Compound & Symmetry & Functional & Remark & Mean electron mass [electron masses] \\
\hline
NaCu2PSe2S2 & Fmm2, orthorhombic & r2SCAN & doubtful & 0.25 \\
Al4P2BiSb & P-4m2, tetragonal & MS0 & - & 0.27 \\
Cu2CdTiS4 & I-42m, tetragonal & r2SCAN & - & 0.86 \\
KRb2Cu3P2 & R-3m, rhombohedral & HSE06 & - & 0.48 \\
KAgF6 & R-3m, rhombohedral & PBEsol & doubtful & 2.71 \\
Cs2SeF2Br4 & I4/mmm, tetragonal & rMS-RPBEl & - & 1.22 \\
CsZnAs & P63/mmc, hexagonal & PBEsol & - & 0.04 \\
Na4Ta3NbO12 & Im-3m, cubic & vdW-DF2 & doubtful & 0.45 \\
Na2AgPO4 & I-42m, tetragonal & PBEsol & - & 0.46 \\
Ba2SrSb2 & P-3m1, trigonal & r2SCAN & - & 0.40 \\
SrCaO4 & P2/c, monoclinic & MS2 & - & 1.06 \\
CsNaH4N2 & Pm, monoclinic & r2SCAN & - & 0.48 \\
SrCa3Te3S & Amm2, orthorhombic & PBEsol & doubtful & 0.34 \\
YSbV2O8 & P2, monoclinic & r2SCAN & - & 2.64 \\
Au2Tl2I3Br5 & P1, triclinic & rVV10 & - & 0.48 \\
ZnC4H4Se4 & C2, monoclinic & PBEsol & - & 1.39 \\